MoV2CrO6 in R3
functional: r²SCAN+U and HSE06
remark: signs depend on the cell's orientation
piezoelectric tensor component e11: -0.16 C m⁻²
piezoelectric tensor component e14: -0.17 C m⁻²
piezoelectric tensor component e15: -0.20 C m⁻²
piezoelectric tensor component e22: 0.00 C m⁻²
piezoelectric tensor component e31: 0.56 C m⁻²
piezoelectric tensor component e33: 0.49 C m⁻²

ordered In0.5Ga0.5N in I-42d
functional: r²SCAN
remark: signs depend on the cell's orientation
piezoelectric tensor component e14: 0.51 C m⁻²
piezoelectric tensor component e36: 0.59 C m⁻²